Computed values

Formula	System	Method	Remark	Median Ea for permeation (highest transition state on the easiest route through the glass vs. the free gas, n = 5 cells) [eV]	Median Ea for diffusion (highest transition state on the easiest route through the glass vs. the most stable site, n = 5 cells) [eV]
densified a-SiO2	one Cl2 molecule	rev-vdW-DF2 on r²SCAN+rVV10 geometries	not checked against measurements; the glass is a bond-switching model; for the intact gas, which may also react with the glass; in some cells a lower path may be missing	3.35	2.88